Formula & Space group & Case & Method & Strain energy [meV per atom] & Mean in-plane normal stress in the tension-positive convention [GPa] \\
\hline
LiCaGaAs2 & P3m1 & -2.4% biaxial strain in the (0001) plane & PBE+D3 & 9.051 & -2.997 \\
W2MoSi6 & C222 & biaxially strained by +2.4% in the (100) plane & PBEsol & 23.54 & 11.35 \\